DFT results

1. Sc3HfZr2N6 (C2/m): r2SCAN meta-GGA magnitude of the Zr quadrupole coupling constant 0.610 MHz, max. NQR freq. (Zr) 0.182 MHz
2. Y2IrP (Amm2, orthorhombic): r2SCAN meta-GGA wavelength of the reflectance dip 700 nm, reflectivity at the dip wavelength 41 %
3. NbRhZn (Imm2, orthorhombic): r2SCAN meta-GGA average interband ε₂ between 800 and 2500 nm 34
4. MgZr5Al3 (P63/mcm, hexagonal): r2SCAN meta-GGA optical reflectivity R at 450 nm 52 %, optical reflectivity R at 550 nm 54 %, optical reflectivity R at 633 nm 50 %, optical reflectivity R at 650 nm 50 %
5. La2Pt3Au4 (Fmmm): r2SCAN meta-GGA imaginary part of the dielectric constant due to interband transitions at 0.5 eV 54, imaginary part of the dielectric constant due to interband transitions at 0.75 eV 45, imaginary part of the dielectric constant due to interband transitions at 1 eV 34, imaginary part of the dielectric constant due to interband transitions at 1.25 eV 32, imaginary part of the dielectric constant due to interband transitions at 1.5 eV 30, imaginary part of the dielectric constant due to interband transitions at 2 eV 25
6. Pm5Re2O12 (C2/m, monoclinic): r2SCAN meta-GGA Re-site m_spin magnitude (incl. SOC, excl. 4f moments) 0.52 μ_B
7. Li2TaNbO6 (P4mm): HSE06 hybrid DFT calculated minimum direct band gap 3.62 eV, calculated electronic band gap Eg with SOC included 3.56 eV, calculated SOC-corrected minimum direct gap 3.62 eV
8. LiTaMo2O6 (R3, rhombohedral): r²SCAN+U shifted to the HSE06 gap refractive index for 589 nm light polarised normal to the c axis 2.40, refractive index at 589 nm for light polarized along c 2.36